DFT results

## the reaction MoF5* → MoF4* + F* on Mo(110) precovered with 23.2 B per nm², 1.12 nm² cell
harmonic transition-state theory on r2SCAN+rVV10//rev-vdW-DF2 results
remark: the same calculation in rev-vdW-DF2 missed its lab check on clean surfaces' barriers; the saddle has no imaginary mode on a rigid slab
base-10 logarithm of the reactive sticking coefficient at 300 °C: 0.0

## the reaction Ru(PhEt)(chd)* → Ru(cyclo[C(CHCH3)CHCHCHCHCH])(chd)* + H* on Ru(0001) precovered with 7.5 NH per nm², 1.59 nm² cell, PhEt: ethylbenzene, chd: 1,3-cyclohexadiene
harmonic transition-state theory on r2SCAN+rVV10//rev-vdW-DF2 results
remark: the same calculation in rev-vdW-DF2 missed its lab check on clean surfaces' barriers; any barrier to entering the layer is left out; may be too fast, as any rise to the separated fragments isn't counted
log10 of the reactive sticking coefficient at 300 °C, neglecting site blocking by the layer: 0.0